| Crystal | Symmetry | Case | Theory | Remark | Result |
|---|---|---|---|---|---|
| Y3Ag2AuTe6 | P31m | temperature: 300 | Boltzmann equation in r2SCAN | - | mean relative phonon linewidth at 300 K (BTE, r2SCAN) 16.82 % |
| cubic Li3Sb | - | - | DFT (r2SCAN) | - | net magnetization 0.00 μB/atom |
| K4LiAlO4 | Pbca | temperature: 300 | Boltzmann equation in PET-MAD, on a structure that the potential relaxed and DFT didn't | - | average lattice thermal conductivity at 300 K from the Boltzmann transport equation with a machine-learned potential 0.85 W m⁻¹ K⁻¹; largest eigenvalue of the κl tensor at 300 K (MLIP + BTE) 0.99 W m⁻¹ K⁻¹; Boltzmann-transport lattice thermal conductivity κl along the poorest-conducting direction at 300 K from a machine-learned force field 0.75 W m⁻¹ K⁻¹; κL,max/κL,min at 300 K (MLIP, BTE) 1.32; average isotopically pure lattice thermal conductivity at 300 K (BTE, machine-learning potential) 0.85 W m⁻¹ K⁻¹; average phonon linewidth-to-frequency ratio at 300 K from the Boltzmann transport equation with a machine-learned interatomic potential 7.20 % |
| rhombohedral AlSbO3 | R-3, No. 148 | - | DFT (r2SCAN) | - | net magnetization 0.00 μB/atom |
| NaPrSnSe3 | C2 | (10-1) surface | r2SCAN+rVV10 | - | surface energy σ 0.42 J/m² |
| monoclinic Mg3Te2Se2 | P21/c, No. 14 | - | HSEsol | - | static εr 9.3 |
| CuSi2BAs4 | I-4 | (213) surface | DFT (r2SCAN) | may be polar | surface energy σ 0.91 J/m² |
| PaOs3B | P-6m2 | (11-20) surface | r2SCAN+rVV10 | - | work function Φ 4.44 eV |